Task: estimate the PET-OMat-S (machine-learned potential) result for Ga$_{3}$PAsSb [P3m1, No. 156].
Answer: elastic constant C44 32.19 GPa, Poisson's ratio (Hill average) 0.241, Vickers hardness (empirical estimate) 5.384 GPa, longitudinal speed of sound in a polycrystal 4.629 km/s, transverse speed of sound in a polycrystal 2.705 km/s and elastic Debye temperature 306.2 K

Q: What does PET-OMat-S+D3(BJ) (machine-learned potential) give for an ultrathin sheet of Mo$_{2}$SeS$_{3}$ (+0.8% biaxial strain in its plane)?
A: The energy relative to the unstrained cell is 1.685 meV/atom and the mean in-plane stress, positive in tension is 1.157 N/m.

Q: What does DFT-PBEsol give for Ta$_{2}$CoAl [Pmmm, No. 47]?
A: The volume is 14.9 Å³/atom.

Q: What does DFT-PBEsol give for NbW [Cmm2, No. 35]?
A: The volume is 16.5 Å³/atom.

Task: estimate the SevenNet-l3i5 (machine-learned potential) result for IrNi$_{5}$Cu$_{2}$Al$_{8}$ [Cmmm, No. 65] (+2% biaxial strain in the (001) plane).
Answer: volume 12.8 Å³/atom

Q: What does PBE+D3 give for Hg4SeTe3 [P-43m] (-3.6% uniaxial strain along [111])?
A: The volume is 32.9 Å³/atom.

Q: What does DFT-PBEsol give for In$_{2}$GaAlS$_{6}$ [R3, No. 146]?
A: The calculated smallest direct gap is 1.161 eV.

Q: What does DFT-PBEsol give for ZrSiC$_{2}$ [P6$_{3}$mc, No. 186]?
A: The lattice constant a is 3.286 Å, the lattice constant c is 11.24 Å, the density is 4.531 g/cm³ and the mean distance to the nearest neighbour is 1.971 Å.

Task: estimate the GFN1-xTB (tight binding) result for NbW3S8 [P-6m2].
Answer: volume 16.9 Å³/atom

Task: estimate the DFT-PBE result for Cs$_{2}$Se$_{5}$ [P2$_{1}$2$_{1}$2$_{1}$, No. 19].
Answer: hole mass (harmonic mean over directions) 2.070 m_e

Task: estimate the DFT (LDA) result for CuInO2 [P4mm].
Answer: formation energy -1.00 eV/atom

Task: estimate the DFT-PBE result for Y$_{2}$Ni$_{8}$GaAl [Cmmm, No. 65] (+1% biaxial strain in the (010) plane, other dimensions held).
Answer: density of states within about 0.4 eV of the Fermi level 0.682 states/eV per atom

Task: estimate the SevenNet-l3i5 (machine-learned potential) result for YNbO$_{4}$ [Cmmm, No. 65].
Answer: formation energy -2.94 eV/atom

Q: What does DFT-PBEsol give for Ni$_{2}$SSe [P-4m2, No. 115]?
A: The density of states within about 0.4 eV of the Fermi level is 1.054 states/eV per atom.

Q: What does DFT (LDA) give for MnCd [Pm-3m, No. 221] (remark: not the ground state)?
A: The net magnetic moment is 1.84 μB/atom.

Task: estimate the DFT (LDA) result for InGaAsSb [R3m] (+1.5% uniaxial strain along [11-20], other dimensions held).
Answer: energy relative to the unstrained cell 1.831 meV/atom and uniaxial stress, positive in tension 1.452 GPa